Computed values

Task: estimate the PBE0-D3(BJ) result for the gas-phase reaction PdMe2(PMe3)2 → PdMe(PMe3)2 + Me (remark: not checked against measurements).
Answer: DH_298 (bond dissociation enthalpy) 224.9 kJ/mol and molar reaction entropy Δ_rS_m at 298 K and 1 bar 187 J/(mol K)

Task: estimate the r2SCAN result for an In atom (bonded to 6 O; to 5 O without the defect; 2.90 Å from the defect) at interstitial H (charge +1; as a hydroxyl; nearest metals Zn at 2.4 Å, In at 2.8 Å, Zn at 2.8 Å, Zn at 2.8 Å and In at 2.9 Å) in amorphous InZnO_x (In/Zn = 1/5) (remark: not checked against measurements; a learned potential made the glass; includes a lasting rearrangement of the glass; without the cell's charged background, about 0.2 eV higher per unit of positive charge; with the core hole its sign may differ).
Answer: initial-state contribution to the In 1s binding energy shift from the average over In atoms in the defect-free film 0.20 eV and In 1s binding energy shift without final-state effects, relative to the same atom in the absence of the defect 0.06 eV

Task: estimate the r2SCAN+rVV10 result for WCl6 on clean C54-TiSi2(001) (coverage 0.64 per nm², intact) (remark: the thin slab distorts; the surface is metastable, as it has a lower form; at best metastable, as a reacted form is lower in r2SCAN+rVV10).
Answer: d_min(Cl_ads-Ti_surf) 2.38 Å and maximum change in W–Cl bond length upon adsorption 0.351 Å

Task: estimate the rev-vdW-DF2//r2SCAN+rVV10 result for the reaction [C2H3O2]* + WF6 → F* + [C2H3O2]WF5 at a full inhibitor layer of acetic acid (bound by AcOH + OH* → C2H3O2* + H2O; 3.4 per nm²), less one molecule per cell, on OH-terminated amorphous SiO2 (4.1 OH nm⁻²) (1.45 nm² cell) (remark: not checked against measurements; an unconfirmed saddle; one patch of a glass that a learned potential made; the slab has a lower form).
Answer: apparent activation energy relative to the separated reactants 0.52 eV and energy barrier with respect to the adsorbed state 0.76 eV

Task: estimate the PBEsol result for Y,Ti-codoped polar orthorhombic (Pca2_1) ZrO2 with Y on 6.25% and Ti on 3.12% of the cation sites and compensating vacancies on 1.56% of the O sites (stress-free, one quasi-random Zr29Y2TiO63 cell, single domain, axis 1 the long one and 3 along the polarization as counted from fluorite) (remark: not checked against measurements).
Answer: second-order elastic constant C11 342 GPa, second-order elastic constant C22 362 GPa, second-order elastic constant C33 363 GPa, second-order elastic constant C23 126 GPa, second-order elastic constant C13 112 GPa and second-order elastic constant C12 139 GPa

Q: What does ωB97M-V/SMD//B3LYP-D4 give for the rupture by HF in an aqueous medium of the germanium-germanium bond in the GeH(SiH3)2-GeH3 cluster used to model SiGe (3 further explicit waters, etchant at 1 mol/L, direct path with no adduct) (remark: this method missed its lab check; ωB97M-V's barriers for Ge and SiGe are far above those from measured etch rates)?
A: The free energy of activation ΔG_act (25 °C, max. rise from reactants or any prior minimum) is 170.3 kJ/mol, the per-bond log10 TST rate (rate in s⁻¹) for 1 M etchant at T = 25 °C is -17.0 and the dilute-limit log k at 25 °C (k = second-order Eyring rate constant per bond in M⁻¹ s⁻¹) is -17.0.

Task: estimate the PBEsol result for O at the Σ7 (21-30)[0001] symmetric tilt grain boundary in hcp Ru (one solute atom per 0.61 nm²) (remark: only its sign in r2SCAN was checked against measurements; the host has moments that may be an artifact).
Answer: Rice-Wang change in cleavage work per impurity atom (negative when embrittling), impurity at its minimum-energy site on either cleaved surface -2.19 eV

Q: What does HSE06 on r2SCAN+rVV10 geometries give for O-deficient monoclinic HfO2 (P21/c) with 1.56% of O sites vacant and uncompensated (clamped to the polar phase's (001) plane at +2% biaxial strain, in its own lowest orientation, Hf32O63 cell) (remark: not checked against measurements)?
A: The ΔE vs. polar Pca21 film is -89.2 meV per formula unit.